Simulation summary

Formula, Symmetry, Theory, Result
AgKCs2F6, #225, GGA-PBEsol, density of electronic states g(E) within roughly 0.2 eV on either side of the Fermi level 1.029 states/eV per atom
Zr2BiAs3S12, Pm, r²SCAN, mean atomic volume 29.4 A^3/atom